orthorhombic Nb₃VAu₂ in Amm2, No. 38 | LDA (remark: doubtful: it includes the strain energy of another functional's geometry) | mixing energy relative to Nb₂Au and V₂Au in the Fmmm structure 20.60 meV per atom